Compound, Symmetry, Theory, Lowest zone-centre optic mode frequency (negative when imaginary) [cm⁻¹]
VRuCo₂, P4/mmm, HSE, 182.6